Y5AuSe4 in I4/m, (100) face, 13.6 Å slab; r2SCAN meta-GGA; mean nearest-neighbour distance 2.819 Å; separation of the film's two opposite outermost atomic planes 13.04 Å; shortest interatomic distance d_min 2.725 Å
Sc4RhAu2Ag in R-3m, (10-10) surface, 4.1 Å film; r2SCAN meta-GGA; mean nearest-neighbour distance 2.668 Å; separation of the film's two opposite outermost atomic planes 3.163 Å; shortest interatomic distance d_min 2.414 Å
NiAs-type NbS, (11-20) face, 9.8 Å slab; r2SCAN meta-GGA; mean nearest-neighbour distance 2.456 Å; separation of the film's two opposite outermost atomic planes 8.694 Å; shortest interatomic distance d_min 2.345 Å
Al3P2Sb in Imm2, (100) face, 12.1 Å slab; HSE06 hybrid DFT; mean nearest-neighbour distance 2.398 Å; separation of the film's two opposite outermost atomic planes 11.00 Å; shortest interatomic distance d_min 2.313 Å
Fe5Sn in P-3m1, (10-10) surface, 3.5 Å film; r2SCAN meta-GGA; mean nearest-neighbour distance 2.373 Å; separation of the film's two opposite outermost atomic planes 2.639 Å; shortest interatomic distance d_min 2.275 Å
orthorhombic ErMnO3, (100) face, 8.2 Å slab; GGA-PBEsol (remark: doubtful); mean nearest-neighbour distance 1.953 Å; separation of the film's two opposite outermost atomic planes 7.237 Å; shortest interatomic distance d_min 1.816 Å
Sr3Al2Sn4 in C2/m, (010) face, 4.5 Å slab; r2SCAN meta-GGA; mean nearest-neighbour distance 3.026 Å; separation of the film's two opposite outermost atomic planes 3.258 Å; shortest interatomic distance d_min 2.791 Å
Fr2WBr6 in Fm-3m, (111) face, 12.3 Å slab; r2SCAN meta-GGA; mean nearest-neighbour distance 2.824 Å; separation of the film's two opposite outermost atomic planes 9.274 Å; shortest interatomic distance d_min 2.535 Å